{"compound": "ScGeSe", "space_group": "P4/nmm", "system": "neutral Se interstitial, 24-atom cell", "method": "DFT-r2SCAN", "maximum atomic displacement in the host lattice [Å]": 1.012}
{"compound": "BaAgZn2", "space_group": "R-3m", "system": "neutral N interstitial, 32-atom cell", "method": "DFT-r2SCAN", "maximum atomic displacement in the host lattice [Å]": 0.208}
{"compound": "orthorhombic Ni3Pt3Fe2", "space_group": "Pmmm", "system": "point defect H(i)⁰, supercell size: 32 atoms", "method": "DFT-r2SCAN", "maximum atomic displacement in the host lattice [Å]": 0.098}
{"compound": "tetragonal WGeSi", "space_group": "I4mm", "system": "point defect O(i)⁰, supercell size: 36 atoms", "method": "DFT-r2SCAN", "maximum atomic displacement in the host lattice [Å]": 0.378}